| compound | symmetry | system | theory | remark | result |
|---|---|---|---|---|---|
| BaNCOI | Pnma | - | DD-RSH-CAM | - | calculated widest DOS gap near the Fermi level EF 6.948 eV; calculated energy gap between occupied and unoccupied states 6.948 eV |
| Sn2GeSi3N8 | Cc | - | MACE-MPA-0 (machine-learned potential) | - | E_form -0.50 eV atom⁻¹ |
| trigonal ZrMoSe3Te | No. 156 | sulfur substitutional on selenium (SSe) (site 3 of 3), 1 in 12 | HSE06 | - | N(E) within ~0.4 eV of EF 0.258 states/eV per atom |
| β-MgMoO4 | No. 12 | germanium substitutional on oxygen (GeO) (site 2 of 5), 1 in 32 | r²SCAN | doubtful: two programs disagree under PBEsol | maximum spin magnetic moment on a single atom 0.434 μ_B |
| Cs2KInCl6 | Fm-3m | - | optB86b-vdW | doubtful: it includes the strain energy of another functional's geometry | E_form -1.90 eV atom⁻¹ |
| Cu2VS4 | - | two-dimensional structure | BEEF-vdW | - | electron work function 6.19 eV |
| (100) tetragonal LaIrSn3 surface | No. 107 | 4.8 Å film | HSE06 | - | electron work function 4.04 eV |
| (11-20) rhombohedral Ba2AuCu surface | No. 160 | 11.4 Å film | r²SCAN | - | N(E) within ~0.2 eV of EF 0.634 states/eV per atom |